Calculated properties

We ran DFT-PBEsol on Ta-site Re (7-fold site) in Ta3B4 [No. 71] (1 of 15 replaced) and found that its density of states within about 0.4 eV of the Fermi energy is 0.296 states/eV per atom.

We ran TM on N-site C (next to 6 Hf) in Hf2ZrTiN4 [No. 156] (1 of 16 replaced) and found that its density of states within about 0.4 eV of the Fermi energy is 0.282 states/eV per atom.

We ran OFR2 on NbMoN2 [No. 51] and found that its density of states within about 0.4 eV of the Fermi energy is 0.429 states/eV per atom.

We ran DFT-HSE06 on a neutral N interstitial in Yb4As3 [I-43d] (28-atom cell) and found that its density of states within about 0.4 eV of the Fermi energy is 0.335 states/eV per atom.

When MgScPd6 [No. 123] is calculated with DFT-r2SCAN, the density of states within about 0.4 eV of the Fermi energy is 0.787 states/eV per atom.

When TiN (titanium(III) nitride) is calculated with AM05, the density of states within about 0.4 eV of the Fermi energy is 0.420 states/eV per atom.

When N-site S in MgZr3N [No. 47] (1 of 6 replaced) is calculated with DFT-r2SCAN, the density of states within about 0.4 eV of the Fermi energy is 0.609 states/eV per atom.

When As-site S in CdSnGePAs [No. 1] (1 of 7 replaced) is calculated with HISS, the density of states within about 0.4 eV of the Fermi energy is 0.097 states/eV per atom.

We ran DFT-PBEsol on Pd4Zn2GaSn [No. 123] and found that its density of states within about 0.4 eV of the Fermi energy is 0.396 states/eV per atom.

We ran MS0 on Y-site La in Mg2YPd3 [No. 123] (1 of 4 replaced) and found that its density of states within about 0.4 eV of the Fermi energy is 0.431 states/eV per atom.

When SrMgCu2Si2 [No. 164] is calculated with TM, the density of states within about 0.4 eV of the Fermi energy is 0.405 states/eV per atom.

We ran r2SCAN+rVV10 on Ni-site Pt in Rh7Ni2 [No. 162] (1 of 6 replaced) and found that its density of states within about 0.4 eV of the Fermi energy is 1.310 states/eV per atom, its electron spin polarization in an energy window around E_F is -0.26 % and its highest spin moment of any atom is 0.972 Bohr magnetons.

When RhPt2Cu4Ni [I4/mmm] is calculated with DFT-HSE06, the density of states within about 0.4 eV of the Fermi energy is 0.645 states/eV per atom.

When a neutral Ni monovacancy in Mo2CoNi [No. 139] (cell size N_atoms = 32) is calculated with r2SCAN+rVV10, the density of states within about 0.4 eV of the Fermi energy is 0.715 states/eV per atom, the electron spin polarization in an energy window around E_F is 19.25 %, the total magnetization of the cell is 8.929 Bohr magnetons and the highest spin moment of any atom is 1.406 Bohr magnetons.

When a neutral Mg vacancy (site 3 of 3) in Mg5CuZn4 [P4/mmm] (40-atom cell) is calculated with DFT-r2SCAN, the density of states within about 0.4 eV of the Fermi energy is 0.301 states/eV per atom.

When a neutral Mo monovacancy (site 1 of 3) in Hf2Ta3Mo3C8 [No. 1] (cell size N_atoms = 32) is calculated with DFT-HSE06 (remark: doubtful: the cells may differ in a second way, such as a distortion that only some of them made, so their differences needn't come from the stated change), the density of states within about 0.4 eV of the Fermi energy is 0.232 states/eV per atom.

We ran vdW-DF2 on Cu-site Zn in Co4NiCu [No. 174] (1 of 6 replaced) and found that its density of states within about 0.4 eV of the Fermi energy is 1.090 states/eV per atom, its electron spin polarization in an energy window around E_F is -65.30 % and its highest spin moment of any atom is 1.596 Bohr magnetons.

When Pd-site Pt (site 3 of 4) in Pd20Te7 [No. 148] (1 of 20 replaced) is calculated with DFT-PBEsol, the density of states within about 0.4 eV of the Fermi energy is 0.443 states/eV per atom.

When Mo10Si5P [No. 5] is calculated with DFT-HSE06, the density of states within about 0.4 eV of the Fermi energy is 0.549 states/eV per atom.

When a neutral Ru-on-Si antisite (site 3 of 3) in Ru3PtPd2Si3 [Pm] (36-atom cell) is calculated with DFT-PBEsol, the density of states within about 0.4 eV of the Fermi energy is 0.709 states/eV per atom.

When P-site As (6-fold site) in LaCo5P3 [No. 63] (1 of 12 replaced) is calculated with optPBE-vdW, the density of states within about 0.4 eV of the Fermi energy is 0.803 states/eV per atom.

We ran OFR2 on Ti2AgAu3 [No. 74] and found that its density of states within about 0.4 eV of the Fermi energy is 0.491 states/eV per atom.

We ran DFT-PBEsol on Nb-site Na in C15 NbCr2 (1 of 8 replaced) and found that its density of states within about 0.4 eV of the Fermi energy is 0.878 states/eV per atom.

We ran optB88-vdW on Ta-site La (site 2 of 2) in 1T'-tantalum(IV) telluride (La doping level: 16.7%) and found that its density of states within about 0.4 eV of the Fermi energy is 0.582 states/eV per atom.

We ran DFT-r2SCAN on a neutral H interstitial defect in LaCo12B6 [No. 166] (cell size N_atoms = 38) and found that its density of states within about 0.4 eV of the Fermi energy is 0.625 states/eV per atom, its electron spin polarization in an energy window around E_F is -29.48 %, its total magnetization of the cell is 18.62 Bohr magnetons and its highest spin moment of any atom is 1.412 Bohr magnetons.

When a neutral H interstitial defect in Nb10Ga3Sn3 [No. 1] (cell size N_atoms = 32) is calculated with DFT-HSE06, the density of states within about 0.4 eV of the Fermi energy is 0.460 states/eV per atom.

We ran DFT-r2SCAN on a neutral Rh monovacancy in RhPd2In4 [No. 139] (cell size N_atoms = 28) and found that its density of states within about 0.4 eV of the Fermi energy is 0.415 states/eV per atom.

We ran DFT-PBEsol on a neutral O interstitial defect in Ga3AlNAs3 [No. 25] (cell size N_atoms = 32) and found that its density of states within about 0.4 eV of the Fermi energy is 0.037 states/eV per atom.

We ran DFT-PBEsol on Cu-site Fe in RhCu2Al4 [No. 65] (1 of 8 replaced) and found that its density of states within about 0.4 eV of the Fermi energy is 0.303 states/eV per atom and its electron spin polarization in an energy window around E_F is -0.66 %.

We ran N12 on Na substituting for W in W2C [P-31m] (1 in 18) and found that its density of states within about 0.4 eV of the Fermi energy is 0.471 states/eV per atom.

We ran vdW-DF3-opt1 on a neutral C interstitial defect in SrHgSn [No. 36] (cell size N_atoms = 24) (remark: doubtful: the cells may differ in a second way, such as a distortion that only some of them made, so their differences needn't come from the stated change) and found that its density of states within about 0.4 eV of the Fermi energy is 0.344 states/eV per atom.

When W4Mn5Cr3Ge2Si2 [No. 42] is calculated with DFT-HSE06, the density of states within about 0.4 eV of the Fermi energy is 0.484 states/eV per atom.